DFT results

Hf$_2$ZrS$_2$Se$_4$ (C2) was studied in r2SCAN+rVV10 (remark: without LO-TO splitting), where its highest Γ-point phonon frequency equals 305 cm⁻¹.
Within r2SCAN+D4+SOC, Ga$_2$AuCu$_3$Ca$_4$ (Cm) is found to have a density of states within about 0.4 eV of the Fermi energy of 0.467 states/eV per atom and a ΔH$_{mix}$ relative to Ca$_2$Cu$_2$Ga (Immm) and Ca$_2$Au$_2$Ga (Immm) of -10.83 meV per atom.
Al$_3$CuNiPt (P3m1) was studied in vdW-DF-C09, where its average volume per atom equals 13.2 Å3/atom.
Mo$_2$HfTaP$_4$ (Pmm2) was studied in r2SCAN, where its electron-phonon resistivity at 300 K equals 38.1 μΩ·cm.
Cd3Zn2Te5 (R3m) was studied in r2SCAN, where its average volume per atom equals 32.5 Å3/atom.
Within MACE-MPA-0 (machine-learned potential), L12 SnPt$_3$ (Pm$\bar{3}$m) (+1% biaxial strain in the (111) plane) (remark: without LO-TO splitting) is found to have a highest Γ-point phonon frequency of 158 cm⁻¹.
Mg5Se4Te (R3m) was studied in HSE06, where its calculated minimum vertical band gap equals 2.401 eV.
Within r2SCAN, BaCa2S3 (Immm) is found to have a crystal density of 3.268 g/cc, an average distance from each atom to its closest neighbor of 2.878 angstrom, an a of 4.170 angstrom, a b lattice parameter of 6.039 angstrom, a c-axis lattice parameter of 12.66 angstrom and an average of the 6 shortest interatomic distances from the Ca site of 2.939 angstrom.